Simulation summary

Within vdW-DF-cx, Si substituting for vanadium in D022 vanadium trialuminide (1 out of 9) (remark: doubtful: it includes the strain energy of another functional's geometry) is found to have a substitutional energy of 2.96 eV.
N substituting for O in cubic antiperovskite SnBa3O (1 out of 8) was studied in GAM (remark: doubtful), where its substitutional energy equals 4.32 eV.
Within HSE06, Hf substituting for Sn (6-fold site) in monoclinic tritin tetroxide (No. 14) (1 out of 12) (remark: doubtful: it includes the strain energy of another functional's geometry) is found to have a substitutional energy of -5.61 eV.
Within r²SCAN, Rh substituting for Ru in layered perovskite distrontium ruthenate (1 out of 5) (remark: doubtful: the cells may be in different spin or electronic states, so their differences needn't come from the stated change) is found to have a substitutional energy of -0.33 eV.
In substituting for Hg in monoclinic HgRbSbSe3 (No. 14) (1 out of 4) was studied in HSE06 (remark: doubtful: the k-mesh, or the interpolation on it, may be too coarse), where its substitutional energy equals 0.06 eV.
Fe substituting for Ni in PdNiZn5 (P4/mmm) (1 in 4) was studied in SevenNet-0 (machine-learned potential) (remark: doubtful: it relaxed to a cell whose proportions differ from the given one's by over 8%), where its substitutional energy equals 1.09 eV.
Ti substituting for Sc in tetragonal Zn5Hf4Sc (No. 123) (1 out of 4) was studied in r²SCAN, where its substitutional energy equals 0.45 eV.
Ti substituting for Sc in Sc2V2O7 (C2/m) (1 in 6) was studied in r²SCAN, where its substitutional energy equals 1.71 eV.